Simulation summary

compound	space group	case	functional	WF [eV]
Cr8Re	I4/mmm	(001) surface	r2SCAN meta-GGA	3.87